First-principles data

Calculations on the neutral germanium vacancy (VGe) (next to 5 Ge, 2 Mo and 3 Ti) in TiMo2Ge6 (No. 21) (36-atom cell, from the pure elements) with HSE06 (remark: doubtful: it includes the strain energy of another functional's geometry) yield a formation enthalpy of 1.15 eV.